Q: What does r2SCAN+rVV10 with HSE06 band edges give for Sn(In) in LiMg₂InSe₄ (Pmn2₁, No. 31)?
A: The unpaired electron number in the q = +1 state is 0.00, the unpaired electron number in the q = 0 state is 1 and the unpaired electron number in the q = -1 state is 0.00.

Q: What does r2SCAN with HSE06 band edges give for V(Na) in Na₄AgF₅ (Immm, No. 71) (site 4i at 0 0 0.4) (remark: further charges may be stable; Its formation energy is below zero at every Fermi level, so either the crystal takes up this defect in bulk, or a competing phase that would limit it isn't listed)?
A: The unpaired electron number in the q = 0 state is 1 and the unpaired electron number in the q = -1 state is 0.00.

Q: What does r2SCAN with HSE06 band edges give for V(O) in Mg₂HfO₄ (C2/m, No. 12) (site 4i at 0.16 0 0.32) (remark: further charges may be stable)?
A: The unpaired electron number in the q = +2 state is 0.00, the unpaired electron number in the q = +1 state is 1 and the unpaired electron number in the q = 0 state is 0.00.

Task: estimate the r2SCAN+rVV10 with HSE06 band edges result for Sb(Ga) in ordered GaSb₀.₂₅As₀.₇₅ (P4̄3m, No. 215) (remark: further charges may be stable).
Answer: unpaired electron number in the q = +2 state 0.00, unpaired electron number in the q = +1 state 1 and unpaired electron number in the q = 0 state 0.00

Q: What does r2SCAN with HSE06 band edges give for N on O's site in CdZn4O5 (I-4m2) (site 4f at 0 0.5 0.06)?
A: The unpaired electron number in the q = 0 state is 1 and the unpaired electron number in the q = -1 state is 0.00.

Q: What does r2SCAN with HSE06 band edges give for Cl(O) in In₂Ti₂O₇ (C2/m, No. 12) (site 8j at 0.23 0.17 0.21) (remark: further charges may be stable)?
A: The unpaired electron number in the q = +1 state is 0.00 and the unpaired electron number in the q = 0 state is 1.

Task: estimate the r2SCAN+rVV10 with HSE06 band edges result for Mn(Ga) in HgGa₄As₄Se (R3m, No. 160) (site 3a at 0 0 0.8).
Answer: unpaired electron number in the q = 0 state 4 and unpaired electron number in the q = -1 state 5

Task: estimate the r2SCAN+rVV10 with HSE06 band edges result for V(Al) in chalcopyrite LiAlTe₂.
Answer: unpaired electron number in the q = -2 state 1 and unpaired electron number in the q = -3 state 0.00